DFT (r2SCAN) gives Zr₄SiC₂ [No. 63] a bulk modulus of 168 GPa.
DFT (r2SCAN) gives CaGaSiN₃ [No. 9] a bulk modulus of 177 GPa.
r²SCAN+rVV10 gives Cr₂Sn₃O₈(P₂O₇)₂ [No. 2] a bulk modulus of 42 GPa.
DFT (r2SCAN) predicts that Ta₃Hg₂C₂ [No. 166] has a bulk modulus of 167 GPa.
r²SCAN+rVV10 predicts that CsRbNi₉In₁₁ [No. 160] has a bulk modulus of 41 GPa.
r²SCAN+rVV10 predicts that GaB₃As₄ [No. 121] has a bulk modulus of 120 GPa.
DFT (r2SCAN) predicts that Cr2GaN [P63/mmc] has a bulk modulus of 152 GPa.
DFT (r2SCAN) predicts that Hf₂IrZn [No. 225] has a bulk modulus of 168 GPa.
DFT (r2SCAN) gives InRe₃N₆ [No. 182] a bulk modulus of 206 GPa.
r²SCAN+rVV10 gives In4Al2S9 [Cmc21] a bulk modulus of 40 GPa.
DFT (r2SCAN) gives BeGa₂O₄ [No. 227] a bulk modulus of 209 GPa.
DFT (r2SCAN) predicts that scheelite-type AgTcO₄ has a bulk modulus of 50 GPa.
Experimentally, RbI (Fm-3m) has a bulk modulus of 10.49 GPa (298 K, isothermal). r²SCAN+rVV10 predicts that rock-salt RbI has a bulk modulus of 13 GPa.
r²SCAN+rVV10 predicts that LaBi₁₅W₈O₄₈ [No. 1] has a bulk modulus of 65 GPa.
DFT (r2SCAN) predicts that Ni₂AlP [No. 14] has a bulk modulus of 163 GPa.
r²SCAN+rVV10 predicts that Hg₂In₈SnSe₃S₁₃ [No. 8] has a bulk modulus of 65 GPa.
DFT (r2SCAN) predicts that Li2ZnGeO4 [Pc] has a bulk modulus of 91 GPa.
r²SCAN+rVV10 predicts that Ba₃GaSe₅ [No. 12] has a bulk modulus of 33 GPa.
r²SCAN+D4 predicts that stibioclaudetite (SbAsO₃) [No. 14] has a bulk modulus of 22 GPa.
DFT (r2SCAN) predicts that ScCuSb [No. 187] has a bulk modulus of 87 GPa.
r²SCAN+D4 predicts that HfMo6S14Cl12 [C2/m] has a bulk modulus of 23 GPa.
DFT (r2SCAN) predicts that Cd₂O(O₂) [No. 14] has a bulk modulus of 125 GPa.
DFT (r2SCAN) gives Li₂Si₄O₉ [No. 37] a bulk modulus of 64 GPa.
DFT (r2SCAN) gives TiNbSnB₃ [No. 187] a bulk modulus of 171 GPa.
DFT (r2SCAN) predicts that Ni₂GeTe [No. 156] has a bulk modulus of 87 GPa.
DFT (r2SCAN) gives MgZnSi₂N₄ [No. 7] a bulk modulus of 200 GPa.
r²SCAN+rVV10 predicts that Li₂Ti₄Cu₃ [No. 139] has a bulk modulus of 54 GPa.
DFT (r2SCAN) gives Sn5B2O13 [P2] a bulk modulus of 181 GPa.
DFT (r2SCAN) gives Be₂PI [No. 122] a bulk modulus of 54 GPa.
r²SCAN+U gives Pb₂MnO₆ [No. 136] a bulk modulus of 171 GPa.
r²SCAN+rVV10 gives Ga₇P₇H₃Cl₃ [No. 31] a bulk modulus of 38 GPa.
DFT (r2SCAN) gives CrTa12O33 [C2] a bulk modulus of 191 GPa.